Ni2Cu [I4/mmm] was studied in LDA, where its net moment equals 0.26 μB/atom.
D03 Fe3Ga was studied in PBE, where its net moment equals 1.53 μB/atom.